Formula & Symmetry & Method & Result \\
\hline
Cs3KO & P63/mmc & DFT-r2SCAN & ρ$_{calc}$ 2.22 g cm⁻³; E$_{compound}$ − E$_{competing}$ phases 20 meV atom⁻¹; atomization energy per atom 1.84 eV per atom; total DOS at the Fermi energy 0.13 per eV per atom \\
TlAuI2 & C2/m & DFT-HSE06 & atomic volume 45.5 Å³ per atom \\